Computed values

Ir (Fm-3m), cleavage through a sheet of Zn on Ir sites in the (111) plane, 3.91 Zn per nm² or 1 per 4 primitive cells of the plane, neutral cell, cut between atomic planes 2.22 Å apart, with Zn in the crystal before cleaving; DFT-r2SCAN; net Bader charge of zinc: 0.76 e; d$_{min}$(Zn-Ir): 2.721 angstrom; sheet-normal dilatation: 0.01 angstrom